Computed values

At the scalar-relativistic Hartree-Fock level, the Ar–Cd pair (neutral atoms, isolated) (lowest electronic state found, relative to the separated-atom limit) (remark: not checked against measurements) shows a potential energy of interaction with the atoms 0.25 Å apart of 9086.3 eV, a potential energy of interaction with the atoms 0.3 Å apart of 6076.8 eV, a potential energy of interaction with the atoms 0.35 Å apart of 4149.5 eV, a potential energy of interaction with the atoms 0.4 Å apart of 2904.9 eV, a potential energy of interaction with the atoms 0.5 Å apart of 1564.2 eV and a potential energy of interaction with the atoms 0.6 Å apart of 921.8 eV.
At the r2SCAN level, a Zn atom (bonded to 4 O; 2.54 Å from the defect) at an O vacancy holding two H (charge 0; as two H on metals; the missing O was bonded to 1 Ga and 3 Zn; nearest metals Zn at 1.7 Å, Zn at 1.9 Å, Zn at 2.5 Å, Ga at 3.1 Å and In at 3.4 Å) in amorphous InGaZnO4 (remark: not checked against measurements; a learned potential made the glass; with the core hole its sign may differ) shows an initial-state Zn 1s core-level shift (CLS) from the mean Zn binding energy in the defect-free film of 0.50 eV and a change in the atom's initial-state Zn 1s binding energy on introducing the defect of 0.30 eV.